When rhombohedral Al4InPAs4 in R3m (+2% biaxial strain in the (0001) plane) is calculated with PBEsol (remark: without LO-TO splitting), the highest optical phonon frequency at Γ is 421 cm^-1.
We ran PBEsol on orthorhombic PbSnGe2 in Pmc2_1 (-1.6% biaxial strain in the (001) plane) (remark: without LO-TO splitting) and found that its highest optical phonon frequency at Γ is 228 cm^-1.
When ScSe in P-6m2 is calculated with PBEsol (remark: without LO-TO splitting), the highest optical phonon frequency at Γ is 252 cm^-1.
When orthorhombic VSi2 (vanadium disilicide) in Fddd is calculated with HSE06 (remark: without LO-TO splitting), the highest optical phonon frequency at Γ is 508 cm^-1.
When tetragonal PdBaGe3 in I4mm (at 0.5 GPa) is calculated with HSE06 (remark: without LO-TO splitting), the highest optical phonon frequency at Γ is 195 cm^-1.
When cubic TaHf3N in Pm-3m is calculated with HSE06 (remark: without LO-TO splitting), the highest optical phonon frequency at Γ is 517 cm^-1.
When tetragonal ZnCuPt in I4mm is calculated with PBEsol (remark: without LO-TO splitting), the highest optical phonon frequency at Γ is 220 cm^-1.
When ε1-Cu3Ge in Pmmn (-1.5% uniaxial strain along [001], other dimensions held) is calculated with PBEsol (remark: without LO-TO splitting), the highest optical phonon frequency at Γ is 250 cm^-1.
When monoclinic Li2TeIBr5 in Cm (+2% uniaxial strain along [100], other dimensions held) is calculated with rVV10 (remark: without LO-TO splitting), the highest optical phonon frequency at Γ is 258 cm^-1.
We ran HSE06 on orthorhombic Mo2Ta in Cmcm (remark: without LO-TO splitting) and found that its highest optical phonon frequency at Γ is 260 cm^-1.
When cubic Au3Ru in Pm-3m is calculated with HSE06 (remark: without LO-TO splitting), the highest optical phonon frequency at Γ is 168 cm^-1.
When PbRhCl6 in R-3m (on the lattice of BaRhCl6) is calculated with r2SCAN (remark: without LO-TO splitting), the highest optical phonon frequency at Γ is 340 cm^-1.
We ran PET-MAD-S 1.6 (machine-learned potential) on tetragonal Mo8W in I4/mmm (remark: without LO-TO splitting) and found that its highest optical phonon frequency at Γ is 231 cm^-1.
We ran LDA on O1-nickel dioxide in P-3m1 (remark: doubtful: it relaxed to a cell whose proportions differ from the given one's by over 8%; without LO-TO splitting) and found that its highest optical phonon frequency at Γ is 663 cm^-1.
When V2IrC in R3m (-0.5% uniaxial strain along [11-20]) is calculated with PET-OMat-S (machine-learned potential) (remark: without LO-TO splitting), the highest optical phonon frequency at Γ is 725 cm^-1.
When L10 PtCo (+1% uniaxial strain along [001]) is calculated with SevenNet-l3i5 (machine-learned potential) (remark: without LO-TO splitting), the highest optical phonon frequency at Γ is 219 cm^-1.